Q: What does PET-OMat-S (machine-learned potential) give for Mo4Ru5Al (P4/mmm)?
A: The lowest q = 0 optical phonon frequency ν_opt (minus sign if imaginary) is 63.40 cm⁻¹.

Task: estimate the PBEsol+D3(BJ) result for Mg2Si (Fm-3m) (+0.8% uniaxial strain along [111]).
Answer: lowest q = 0 optical phonon frequency ν_opt (minus sign if imaginary) 280.0 cm⁻¹